DFT results

β-Si₃N₄(0001) with 6.0 OH/nm² and 6.0 NH/nm², reaction O-H* + Hf(OiPr)4 → O-Hf(OiPr)3* + iPrOH (Hf(OiPr)4 = tetraisopropoxohafnium), 1.50 nm² supercell
functional: ωB97M-V//r2SCAN+rVV10
remark: not checked against measurements; the slab has a lower form
reaction energy to the adsorbed products, relative to the separated reactants: -1.88 eV
ΔEr for non-interacting reactants going to non-interacting products: -0.88 eV
energy required to desorb the gaseous product: 1.00 eV

the reaction MoO(NH2)(OH)* → MoO(NH)(OH)* + H* on Mo/N-terminated β-Mo2N(001)
functional: optB88-vdW//rev-vdW-DF2
remark: this method puts whole depositions too far uphill
reaction energy with each species adsorbed separately: 0.11 eV